First-principles data

MgZn2N2 in P-3m1, Zn self-interstitial (Zn_i), chemical potentials set by the host's decomposition products by r²SCAN with HSE06 band edges (remark: further charges may be stable) -> energy of defect formation with the Fermi level at the gap centre 2.34 eV
bulk Janus 3R-molybdenum sulfide selenide, Nb replacing Mo (Nb_Mo), at the defect's most favorable μ limit by r²SCAN+rVV10 with HSE06 band edges -> energy of defect formation with the Fermi level at the gap centre -0.39 eV
Cd4BeS5 in I-4, H interstitial (H_i), at the defect's most favorable μ limit by r²SCAN with HSE06 band edges -> energy of defect formation with the Fermi level at the gap centre 1.45 eV
zircon-type scandium phosphate in I4_1/amd, Li interstitial (Li_i), at the defect's most favorable μ limit by r²SCAN with HSE06 band edges (remark: further charges may be stable) -> energy of defect formation with the Fermi level at the gap centre 0.64 eV